compound  symmetry  functional  formation energy from the elements [eV/atom]
UBaRa$_2$O$_6$  P1  GGA-PBEsol  -3.00